Simulation summary

Within HISS, a P substitutional on O in monoclinic HfO2 (P2_1/c, monoclinic) (O site, CN = 3 (Hf), d_avg = 2.08 Å, M = 0 μB (q = +3), 1 μB (q = +2), metastable at q = +3) (remark: it has rearranged away from the named sites; one charge is never the lowest (negative U); one vibration describes it poorly; such values missed their lab check) is found to have a Huang–Rhys factor in charge state +3, starting from the geometry of charge state +2 of 39, an effective vibrational energy ħΩ of the charge +3 state along the +3/+2 configuration coordinate of 60 meV, a Huang–Rhys factor in charge state +2, starting from the geometry of charge state +3 of 50, an effective vibrational energy ħΩ of the charge +2 state along the +3/+2 configuration coordinate of 27 meV and an emission bandwidth at 0 K for electron capture by a center of charge +3 of 0.41 eV.